Simulation summary

compound, symmetry, theory, remark, result
Ca2La2O2S3, C2/m, LDA, doubtful, average electron effective mass 1.03 m0
AlB4N5, I-4, LDA (VWN), -, calculated smallest valence-to-conduction band gap at the same k-point 4.555 eV
AgLi4NBr2, R-3m, r2SCAN+D4, doubtful: it includes the strain energy of another functional's geometry, heat of formation -0.84 eV per atom
Pt5IrGe2Si, Amm2, LDA, -, heat of formation -0.39 eV per atom